Calculated properties

According to RPBE//rev-vdW-DF2, the reaction Ru(Me-amd)2(CO)2* → Ru(Me-amd)(CO)2* + Me-amd* on Ru(0001) precovered with 15.7 Zn per nm² (1.59 nm² cell, Me-amd: N,N'-dimethylacetamidinate) (remark: the clean surface was searched harder than the layer; DFT didn't follow the whole path; it binds differently on the clean surface) has an energy of the transition state less that on the clean surface, both relative to the gas of 2.66 eV.